DFT results

* Pd2Si (No. 189), Fe2P-type, (01-10)[0001] shear, other stress components relaxed: RPBE (remark: the same calculation in r2SCAN missed its lab check; in r2SCAN an instability sets in before the peak) ideal shear strength (first peak of the true stress) 11.5 GPa